## tetragonal SnCO4 (I-4, #82), biaxially strained by -2.4% in the (001) plane
DFT-PBE results
lowest zone-centre optic mode frequency (negative when imaginary): 145.6 1/cm
ε∞ (isotropic average): 3.458
isotropically averaged refractive index n(λ → ∞): 1.859
double refraction (ne − no): 0.045

## MnZnC2O6 (R-3)
MACE-MPA-0 (machine-learned potential) results
lowest zone-centre optic mode frequency (negative when imaginary): 141.9 1/cm